DFT (r2SCAN) gives CoNi4Zn2Al3 [P4/mmm] a rigidity modulus of 67 GPa and a Young's modulus of 178 GPa.